Formula & Functional & E_rel (start = 0) [eV] \\
\hline
Si: silicon with 3 O and 1 H added, in charge state +1, structure 23d2fc & r2SCAN & -0.84 \\